Relaxed structures from a DFT study of Co(CO)2 adsorbed on Al/Co-terminated CoAl(110) precovered with 6.6 CO per nm²

They can include metastable forms and reference structures, such as a clean host or a free molecule. Learned potentials proposed many of the starting structures, and made any amorphous part.

A slab (Al32C8Co33O8, net moment 0.6 μB), relaxed in rev-vdW-DF2 with the first 32 atoms held:
81
Lattice="9.8332 0 0 -3.2777 9.2708 0 0 0 22.5" pbc="T T F"
Al 0 0 6
Co 2.458 0 6
Al 4.917 0 6
Co 7.375 0 6
Co -0.819 2.318 6
Al 1.639 2.318 6
Co 4.097 2.318 6
Al 6.555 2.318 6
Al -1.639 4.635 6
Co 0.819 4.635 6
Al 3.278 4.635 6
Co 5.736 4.635 6
Co -2.458 6.953 6
Al 0 6.953 6
Co 2.458 6.953 6
Al 4.917 6.953 6
Co 0.819 1.159 8.007
Al 3.278 1.159 8.007
Co 5.736 1.159 8.007
Al 8.194 1.159 8.007
Al 0 3.477 8.007
Co 2.458 3.477 8.007
Al 4.917 3.477 8.007
Co 7.375 3.477 8.007
Co -0.819 5.794 8.007
Al 1.639 5.794 8.007
Co 4.097 5.794 8.007
Al 6.555 5.794 8.007
Al -1.639 8.112 8.007
Co 0.819 8.112 8.007
Al 3.278 8.112 8.007
Co 5.736 8.112 8.007
Al 1.637 2.315 9.995
Co 4.079 2.329 10.013
Al 6.558 2.323 9.964
Co 9.003 2.312 10.009
Co 0.824 4.634 10.011
Al 3.279 4.642 9.997
Co 5.737 4.637 10.022
Al 8.192 4.634 9.997
Al -0.002 6.955 10.009
Co 2.476 6.955 10.021
Al 4.922 6.956 10.008
Al -3.276 9.264 10.01
Al 1.631 9.268 10.004
Co 4.109 9.255 10.009
Co -2.445 6.961 10.053
Co -0.839 9.269 10.075
Co 5.764 1.191 11.892
Al 8.166 1.136 12.034
Co 0.78 1.195 12.021
Al -0.015 3.472 11.991
Co 2.449 3.497 12.039
Al 4.908 3.471 12.027
Co -0.804 5.752 12.038
Al 1.65 5.807 12.03
Al 6.575 5.778 12.031
Co 0.823 8.07 11.996
Al 3.292 1.194 12.084
Co 7.342 3.439 12.054
Co 4.116 5.791 12.052
Al 3.257 8.138 12.116
Co 5.746 8.099 12.057
Al -1.66 8.098 12.269
C 0.155 8.548 13.69
Co 4.899 0.232 13.803
C 0.595 1.345 13.754
C 7.245 3.289 13.787
C 2.441 3.5 13.788
C -0.629 5.613 13.771
C 4.177 5.758 13.799
C 5.729 8.14 13.805
O -0.994 8.351 14.149
O 0.442 1.465 14.896
O 7.195 3.22 14.943
O 2.438 3.502 14.945
O -0.504 5.483 14.915
O 4.226 5.726 14.955
O 5.72 8.164 14.962
C 4.796 0.986 15.381
O 4.677 1.48 16.416

A slab (Al32C8Co33O8, net moment 1.5 μB), relaxed in rev-vdW-DF2 with the first 32 atoms held:
81
Lattice="9.8332 0 0 -3.2777 9.2708 0 0 0 22.5" pbc="T T F"
Al 0 0 6
Co 2.458 0 6
Al 4.917 0 6
Co 7.375 0 6
Co -0.819 2.318 6
Al 1.639 2.318 6
Co 4.097 2.318 6
Al 6.555 2.318 6
Al -1.639 4.635 6
Co 0.819 4.635 6
Al 3.278 4.635 6
Co 5.736 4.635 6
Co -2.458 6.953 6
Al 0 6.953 6
Co 2.458 6.953 6
Al 4.917 6.953 6
Co 0.819 1.159 8.007
Al 3.278 1.159 8.007
Co 5.736 1.159 8.007
Al 8.194 1.159 8.007
Al 0 3.477 8.007
Co 2.458 3.477 8.007
Al 4.917 3.477 8.007
Co 7.375 3.477 8.007
Co -0.819 5.794 8.007
Al 1.639 5.794 8.007
Co 4.097 5.794 8.007
Al 6.555 5.794 8.007
Al -1.639 8.112 8.007
Co 0.819 8.112 8.007
Al 3.278 8.112 8.007
Co 5.736 8.112 8.007
Al 0 0 10.004
Co 2.448 0.014 10.024
Al 4.917 0 10.003
Al 1.636 2.318 10.009
Co 4.073 2.325 10.02
Al 6.551 2.314 9.988
Co 9.01 2.315 10.025
Al -1.639 4.635 10.006
Co 0.817 4.643 10.023
Al 3.278 4.635 10.003
Co 5.738 4.628 10.023
Co 2.483 6.945 10.021
Co -2.454 6.956 10.024
Al 0.005 6.957 9.988
Al 4.919 6.953 10.009
Co 4.108 9.257 10.024
Co 5.723 1.154 11.947
Co 0.832 8.117 11.948
Al 8.173 1.145 12.04
Al 4.911 3.445 12.036
Al -0.016 3.487 12.017
Al 1.645 5.824 12.038
Al 6.572 5.783 12.015
Al -1.617 8.126 12.038
Co 0.809 1.167 12.058
Al 3.29 1.159 12.139
Co 2.434 3.497 12.054
Co 7.364 3.453 12.06
Co -0.808 5.818 12.061
Co 4.122 5.773 12.054
Al 3.267 8.111 12.14
Co 5.746 8.104 12.058
Co 4.921 0 13.813
C 0.847 1.151 13.807
C 7.401 3.329 13.798
C 2.269 3.63 13.792
C 4.3 5.629 13.79
C -0.855 5.951 13.798
C 5.709 8.115 13.806
O 2.133 3.736 14.937
O 4.449 5.512 14.932
C 1.644 7.927 14.939
O 0.883 1.135 14.964
C 4.926 1.321 14.969
O 7.473 3.267 14.953
O -0.935 6.021 14.951
O 5.672 8.128 14.963
O 4.832 2.167 15.749
O 1.744 7.059 15.695

A slab (Al32C8Co33O8, net moment 0.6 μB), relaxed in rev-vdW-DF2 with the first 32 atoms held:
81
Lattice="9.8332 0 0 -3.2777 9.2708 0 0 0 22.5" pbc="T T F"
Al 0 0 6
Co 2.458 0 6
Al 4.917 0 6
Co 7.375 0 6
Co -0.819 2.318 6
Al 1.639 2.318 6
Co 4.097 2.318 6
Al 6.555 2.318 6
Al -1.639 4.635 6
Co 0.819 4.635 6
Al 3.278 4.635 6
Co 5.736 4.635 6
Co -2.458 6.953 6
Al 0 6.953 6
Co 2.458 6.953 6
Al 4.917 6.953 6
Co 0.819 1.159 8.007
Al 3.278 1.159 8.007
Co 5.736 1.159 8.007
Al 8.194 1.159 8.007
Al 0 3.477 8.007
Co 2.458 3.477 8.007
Al 4.917 3.477 8.007
Co 7.375 3.477 8.007
Co -0.819 5.794 8.007
Al 1.639 5.794 8.007
Co 4.097 5.794 8.007
Al 6.555 5.794 8.007
Al -1.639 8.112 8.007
Co 0.819 8.112 8.007
Al 3.278 8.112 8.007
Co 5.736 8.112 8.007
Co 2.442 0.013 10.013
Al 4.917 0.008 10.004
Co -0.816 2.314 10.011
Al 1.641 2.32 9.995
Al 6.554 2.319 10.009
Al -1.638 4.638 9.998
Co 0.822 4.647 10.01
Al 3.285 4.636 10.01
Al -0.004 6.949 9.964
Co 2.477 6.946 10.009
Al 4.916 6.947 10.008
Co 7.374 6.952 10.022
Co 4.101 9.253 10.021
Al 6.55 9.268 9.997
Co 4.093 2.337 10.075
Co 5.733 4.62 10.053
Co 0.798 8.074 11.892
Al 8.187 1.144 12.03
Co 0.798 1.16 12.039
Co 5.778 1.17 11.995
Al -0.001 3.492 11.992
Co 2.411 3.502 12.021
Co 7.42 3.476 12.038
Al 1.651 5.829 12.035
Al 6.577 5.781 12.031
Al -1.637 8.121 12.027
Al 3.25 1.133 12.083
Co -0.794 5.839 12.054
Co 4.114 5.788 12.057
Al 3.246 8.122 12.116
Co 5.745 8.095 12.052
Al 4.923 3.5 12.269
C 5.105 1.639 13.689
C 0.803 1.162 13.788
C 7.61 3.358 13.771
C 2.207 3.628 13.754
C 4.074 5.787 13.806
C -0.686 5.983 13.787
C 5.789 8.055 13.799
Co 1.418 9.209 13.803
O 4.906 2.788 14.149
O 0.808 1.16 14.945
O 7.775 3.284 14.915
O 2.044 3.731 14.896
O -0.636 6.056 14.943
O 4.054 5.784 14.962
O 5.829 8.025 14.956
C 0.682 9.054 15.385
O 0.184 9.001 16.422

A slab (Al32C8Co33O8), relaxed in rev-vdW-DF2 with the first 32 atoms held:
81
Lattice="9.8332 0 0 -3.2777 9.2708 0 0 0 22.5" pbc="T T F"
Al 0 0 6
Co 2.458 0 6
Al 4.917 0 6
Co 7.375 0 6
Co -0.819 2.318 6
Al 1.639 2.318 6
Co 4.097 2.318 6
Al 6.555 2.318 6
Al -1.639 4.635 6
Co 0.819 4.635 6
Al 3.278 4.635 6
Co 5.736 4.635 6
Co -2.458 6.953 6
Al 0 6.953 6
Co 2.458 6.953 6
Al 4.917 6.953 6
Co 0.819 1.159 8.007
Al 3.278 1.159 8.007
Co 5.736 1.159 8.007
Al 8.194 1.159 8.007
Al 0 3.477 8.007
Co 2.458 3.477 8.007
Al 4.917 3.477 8.007
Co 7.375 3.477 8.007
Co -0.819 5.794 8.007
Al 1.639 5.794 8.007
Co 4.097 5.794 8.007
Al 6.555 5.794 8.007
Al -1.639 8.112 8.007
Co 0.819 8.112 8.007
Al 3.278 8.112 8.007
Co 5.736 8.112 8.007
Co 2.458 0.005 10.023
Al 4.924 0.012 10.023
Al 9.829 0.003 10.012
Co -0.818 2.327 10.015
Al 1.643 2.323 9.995
Co 4.095 2.319 10.029
Al 6.547 2.307 10.023
Co 0.81 4.642 10.014
Al 3.274 4.63 9.996
Co 5.732 4.634 10.023
Al 8.184 4.645 9.994
Co 2.45 6.949 10.015
Al -0.013 6.959 9.994
Al 4.913 6.957 10.012
Co 7.361 6.963 10.028
Co 4.11 9.262 10.01
Co 0.857 1.177 12.039
Al 3.296 1.167 12.043
Al 8.231 1.24 11.994
Al -0.006 3.496 12.01
Al 4.915 3.456 12.043
Co 7.355 3.527 12.046
Co -0.834 5.805 12.043
Al 1.619 5.793 12.01
Co 4.093 5.753 12.039
Al 6.537 5.814 12.03
Al -1.664 8.123 12.03
Co 0.765 8.114 12.046
Al 3.214 8.051 11.994
Co 5.741 1.155 12.075
Co 2.438 3.491 12.053
Co 5.726 8.119 12.113
Co 7.281 0.067 13.694
C 0.937 1.087 13.785
C 7.41 3.447 13.79
C 2.315 3.578 13.797
C 4.203 5.708 13.785
C -0.908 5.857 13.788
C 0.858 8.089 13.79
C 5.6 8.208 13.878
C 5.891 1.049 14.226
O 1.016 1.02 14.939
O 7.464 3.42 14.946
O 2.208 3.654 14.947
O 4.292 5.657 14.939
O -0.97 5.901 14.944
O 0.901 8.048 14.946
O 5.148 1.575 14.964
O 5.493 8.284 15.06

A slab (Al32C8Co33O8), relaxed in rev-vdW-DF2 with the first 32 atoms held:
81
Lattice="9.8332 0 0 -3.2777 9.2708 0 0 0 22.5" pbc="T T F"
Al 0 0 6
Co 2.458 0 6
Al 4.917 0 6
Co 7.375 0 6
Co -0.819 2.318 6
Al 1.639 2.318 6
Co 4.097 2.318 6
Al 6.555 2.318 6
Al -1.639 4.635 6
Co 0.819 4.635 6
Al 3.278 4.635 6
Co 5.736 4.635 6
Co -2.458 6.953 6
Al 0 6.953 6
Co 2.458 6.953 6
Al 4.917 6.953 6
Co 0.819 1.159 8.007
Al 3.278 1.159 8.007
Co 5.736 1.159 8.007
Al 8.194 1.159 8.007
Al 0 3.477 8.007
Co 2.458 3.477 8.007
Al 4.917 3.477 8.007
Co 7.375 3.477 8.007
Co -0.819 5.794 8.007
Al 1.639 5.794 8.007
Co 4.097 5.794 8.007
Al 6.555 5.794 8.007
Al -1.639 8.112 8.007
Co 0.819 8.112 8.007
Al 3.278 8.112 8.007
Co 5.736 8.112 8.007
Al 4.914 0.005 10
Co 7.36 0.011 10.014
Al 1.633 2.315 9.995
Co 4.091 2.322 10.015
Al 6.55 2.319 10
Co 9.004 2.311 10.017
Al -1.639 4.635 10.008
Co 0.823 4.633 10.017
Al 3.278 4.641 9.995
Co 5.738 4.643 10.031
Co -2.435 6.936 10.023
Al 0 6.953 10.008
Co 2.462 6.965 10.017
Al 4.93 6.966 10.012
Co -0.826 9.266 10.031
Al 6.548 9.254 10.012
Al 8.179 1.14 12.046
Co 0.782 1.18 12.046
Al 3.261 1.166 12.011
Al 0 3.465 12.004
Co 2.464 3.473 12.042
Al 4.905 3.49 12.011
Co 7.371 3.455 12.05
Co -0.761 5.753 12.05
Al 1.65 5.798 12.004
Co 4.065 5.823 12.046
Co 0.838 8.123 12.05
Al 3.29 8.133 12.046
Co 5.73 8.116 11.972
Co 5.711 1.177 12.06
Al 6.51 5.783 12.07
Al -1.644 8.158 12.07
C 0.637 1.17 13.783
C 5.632 1.232 13.808
C 2.531 3.425 13.788
C 7.363 3.499 13.8
C -0.505 5.572 13.806
C 4.025 5.963 13.783
Co -2.141 6.728 13.814
C 0.793 8.116 13.8
O 0.545 1.233 14.936
O 2.601 3.376 14.943
O -0.099 5.285 14.876
O 3.935 6.029 14.936
C 6.583 7.513 14.92
O 5.571 1.276 14.963
O 7.359 3.518 14.959
O 0.774 8.114 14.959
O 5.886 8.007 15.694

A slab (Al32C8Co33O8, net moment 0.9 μB), relaxed in rev-vdW-DF2 with the first 32 atoms held:
81
Lattice="9.8332 0 0 -3.2777 9.2708 0 0 0 22.5" pbc="T T F"
Al 0 0 6
Co 2.458 0 6
Al 4.917 0 6
Co 7.375 0 6
Co -0.819 2.318 6
Al 1.639 2.318 6
Co 4.097 2.318 6
Al 6.555 2.318 6
Al -1.639 4.635 6
Co 0.819 4.635 6
Al 3.278 4.635 6
Co 5.736 4.635 6
Co -2.458 6.953 6
Al 0 6.953 6
Co 2.458 6.953 6
Al 4.917 6.953 6
Co 0.819 1.159 8.007
Al 3.278 1.159 8.007
Co 5.736 1.159 8.007
Al 8.194 1.159 8.007
Al 0 3.477 8.007
Co 2.458 3.477 8.007
Al 4.917 3.477 8.007
Co 7.375 3.477 8.007
Co -0.819 5.794 8.007
Al 1.639 5.794 8.007
Co 4.097 5.794 8.007
Al 6.555 5.794 8.007
Al -1.639 8.112 8.007
Co 0.819 8.112 8.007
Al 3.278 8.112 8.007
Co 5.736 8.112 8.007
Al 1.616 2.293 9.938
Al 0.007 0.011 10.024
Co 4.096 2.311 10.011
Al 6.545 2.321 10.011
Co 0.81 4.634 10.014
Co 5.721 4.636 10.026
Al 8.181 4.643 9.991
Al 3.285 4.655 9.984
Al 0.011 6.945 9.997
Co -2.449 6.962 10.021
Co 2.461 6.952 10.042
Al 4.917 6.962 10.028
Co -0.801 9.257 10.004
Al 1.662 9.264 9.997
Co 7.397 0.019 10.07
Co 8.979 2.309 10.056
Co 2.393 3.394 11.87
Al 3.329 1.104 11.991
Co 0.92 1.268 12.035
Al -0.068 3.506 11.993
Co 7.318 3.519 12.046
Co -0.815 5.798 12.046
Al 6.545 5.82 12.005
Al -1.604 8.14 12.018
Co 0.847 8.086 12.049
Co 5.739 1.166 12.059
Al 4.86 3.484 12.05
Al 1.647 5.757 12.06
Co 4.106 5.835 12.129
Al 3.316 8.122 12.056
Co 5.807 8.134 12.081
Al 8.219 1.176 12.24
C 1.682 2.319 13.312
C 7.004 3.764 13.749
C 5.627 1.242 13.799
Co 3.044 4.277 13.819
C -0.755 5.711 13.79
C 6.195 8.047 13.777
C 0.879 8.053 13.797
C 3.944 5.902 13.941
C 8.605 1.435 14.269
O 1.988 2.748 14.447
O 6.775 3.946 14.874
O -0.698 5.63 14.945
O 6.474 7.96 14.902
O 5.548 1.297 14.955
O 4.032 6.334 15.048
O 0.907 8.03 14.954
O 8.898 1.623 15.355

A slab (Al32C6Co32O6), relaxed in rev-vdW-DF2 with the first 32 atoms held:
76
Lattice="9.8332 0 0 -3.2777 9.2708 0 0 0 22.5" pbc="T T F"
Al 0 0 6
Co 2.458 0 6
Al 4.917 0 6
Co 7.375 0 6
Co -0.819 2.318 6
Al 1.639 2.318 6
Co 4.097 2.318 6
Al 6.555 2.318 6
Al -1.639 4.635 6
Co 0.819 4.635 6
Al 3.278 4.635 6
Co 5.736 4.635 6
Co -2.458 6.953 6
Al 0 6.953 6
Co 2.458 6.953 6
Al 4.917 6.953 6
Co 0.819 1.159 8.007
Al 3.278 1.159 8.007
Co 5.736 1.159 8.007
Al 8.194 1.159 8.007
Al 0 3.477 8.007
Co 2.458 3.477 8.007
Al 4.917 3.477 8.007
Co 7.375 3.477 8.007
Co -0.819 5.794 8.007
Al 1.639 5.794 8.007
Co 4.097 5.794 8.007
Al 6.555 5.794 8.007
Al -1.639 8.112 8.007
Co 0.819 8.112 8.007
Al 3.278 8.112 8.007
Co 5.736 8.112 8.007
Al 0 0 10.007
Co 2.436 0.027 10.009
Al 4.917 0 9.999
Al 1.631 2.323 10.012
Co 4.064 2.33 10.01
Al 6.541 2.297 10.008
Co 9.002 2.316 10.023
Al -1.639 4.635 10.012
Co 0.817 4.647 10.023
Al 3.278 4.635 10.007
Co 5.739 4.624 10.023
Co 2.492 6.941 10.009
Al 4.925 6.947 10.012
Co -2.446 6.954 10.022
Al 0.015 6.973 10.007
Co 4.121 9.243 10.01
Co 5.713 1.125 11.924
Co 0.844 8.145 11.923
Al 8.155 1.134 12.037
Al 4.908 3.432 12.038
Al -0.022 3.493 12.018
Al 1.649 5.838 12.036
Al 6.578 5.777 12.018
Al -1.599 8.137 12.035
Al 3.301 1.142 12.131
Co 0.795 1.175 12.06
Co 7.356 3.449 12.072
Co 2.436 3.492 12.06
Co -0.798 5.823 12.071
Co 4.119 5.779 12.06
Al 3.255 8.129 12.131
Co 5.761 8.095 12.06
C 0.672 1.251 13.803
C 7.255 3.302 13.804
C 2.346 3.557 13.805
C 4.204 5.716 13.805
C -0.688 5.978 13.802
C 5.895 8.008 13.801
O 0.577 1.308 14.955
O 7.202 3.226 14.96
O 2.276 3.61 14.96
O 4.268 5.666 14.96
O -0.63 6.063 14.957
O 6.003 7.942 14.953
